α-cristobalite SiO2(101) with 4.9 single silanols per nm², band of the bend of CH bonded to two C and Hf (mixed with the C-C stretch of CH bonded to two C and Hf; O-C stretch of CH3 bonded to O; the 2nd highest in wavenumber of 5 such; 6 modes per cell) at the reacting site after the step O-H* + Hf(MeCp)2Me(OMe) → O-Hf(MeCp)2(OMe)* + CH4, 1.6 nm² cell
functional: rev-vdW-DF2
remark: such values missed their lab check in r2SCAN+rVV10; the product may have lower forms
harmonic wavenumber (intensity-weighted mean): 1036 cm-1

gallium nitride, H interstitial next to Ga-site Sn, charge 0, Cs symmetry, local vibrational mode: the 3rd highest of 3
functional: RPBE at r²SCAN's lattice
harmonic wavenumber (72-site cell, one k-point): 1154 cm-1

clean Si(001)-2×1, gain peak (mostly the Ge-H stretch of GeH bonded to Ge and two Si) in the infrared difference spectrum (after less before, reacting groups only, field normal to the surface, 20 cm-1 line width) of the step SiH2Cl2(g) → SiHCl2* + H* (at the two atoms of one dimer (bare Ge and bare Ge)), 2.4 nm² cell
functional: r²SCAN+rVV10
remark: the product may have lower forms
harmonic wavenumber: 2080 cm-1

gaseous ClO2⁻, singlet, anion of: chlorine dioxide
functional: ωB97X-D3(BJ)
harmonic wavenumber (mode 1 of 3 in ascending order): 400 cm-1
harmonic wavenumber (mode 2 of 3 in ascending order): 858 cm-1
harmonic wavenumber (mode 3 of 3 in ascending order): 924 cm-1

gaseous CHBrI, name: bromoiodomethyl radical
functional: ωB97X-D3(BJ)
harmonic wavenumber (mode 1 of 6 in ascending order): 157 cm-1
harmonic wavenumber (mode 2 of 6 in ascending order): 250 cm-1
harmonic wavenumber (mode 3 of 6 in ascending order): 583 cm-1
harmonic wavenumber (mode 4 of 6 in ascending order): 804 cm-1
harmonic wavenumber (mode 5 of 6 in ascending order): 1178 cm-1
harmonic wavenumber (mode 6 of 6 in ascending order): 3259 cm-1

beta-silicon nitride (P6_3/m), Si-site Ti next to Si-site C, charge +1, C1 symmetry, local vibrational mode: the highest of 2, mainly a stretch of N-C
functional: HSE06 at r²SCAN's lattice
harmonic wavenumber: 1331 cm-1

a-InGaZnO4 (6.9 OH/nm²), band of the bend of OH bonded to In and Zn (the higher in wavenumber of 2 such; one mode per cell), supercell cross-section 1.2 nm²
functional: rev-vdW-DF2
remark: such values missed their lab check in r2SCAN+rVV10; one small patch, and a learned potential made the glass
harmonic wavenumber: 894 cm-1

ordered Hf0.5Zr0.5O2 (Pc), H interstitial next to O-site F, polar orthorhombic phase, Hf and Zr in alternate (001) planes, charge -2, at a 3-fold site of O, C1 symmetry, local vibrational mode: the 3rd highest of 3
functional: HSE06 at r²SCAN's lattice
harmonic wavenumber (96-site cell, one k-point): 872 cm-1

alpha-aluminum oxide (R-3c), Al-site Zn next to Al-site C, charge +2, C1 symmetry, local vibrational mode: the 3rd highest of 3, mostly of atoms other than the defect's C
functional: PBEsol at r²SCAN's lattice
remark: its lab check passed, but had no case like this
harmonic wavenumber: 1038 cm-1

gaseous AsHI, name: hydridoiodoarsenic
functional: ωB97X-D3(BJ)
harmonic wavenumber (mode 1 of 3 in ascending order): 273 cm-1
harmonic wavenumber (mode 2 of 3 in ascending order): 735 cm-1
harmonic wavenumber (mode 3 of 3 in ascending order): 2238 cm-1

hydroxylated monoclinic HfO2(-111), with 2.3 terminal OH and 2.3 bridging OH per nm², gain peak (mostly the O-H stretch of hydrogen-bonded OH bonded to two Hf; the highest in wavenumber of 3 such) in the infrared difference spectrum (after less before, reacting groups only, field normal to the surface, 20 cm-1 line width) of the step (O)2HfCl2* + H2O → (O)2HfCl(OH)* + HCl (earlier: HfCl4 binds at O-H and loses Cl as HCl, then the grafted group loses Cl as HCl to another O-H), 1.3 nm² cell
functional: r²SCAN+rVV10
remark: such values missed their lab check in r2SCAN+rVV10; the product may have lower forms
harmonic wavenumber: 3641 cm-1

cubic diamond (carbon), H interstitial next to the H interstitial, charge 0, C3v symmetry, local vibrational mode: the 3rd highest of 3, a bend or wag of H across its bond to C, 2-fold degenerate
functional: PBEsol at r²SCAN's lattice
harmonic wavenumber: 1821 cm-1

Ge(100)-(2×1) surface made up of H–Ge–Ge–OH dimers with all OH groups on one side of the row, band of the symmetric Mo-O stretch of O bonded to Mo (one mode per cell) at the reacting site after the step O-H* + MoO2Cl2 → O-MoO2Cl* + HCl, supercell cross-section 1.3 nm²
functional: PBEsol
remark: the product may have lower forms
harmonic wavenumber: 976 cm-1

AlN(0001) with 0.75 ML OH and 0.25 ML H2O on the top-layer Al atoms, band of the O-H stretch of hydrogen-bonded OH2 bonded to Al (the 2nd highest in wavenumber of 6 such; one mode per cell), supercell cross-section 1.0 nm²
functional: PBEsol
remark: the slab has an unscreened polarization field
harmonic wavenumber: 2787 cm-1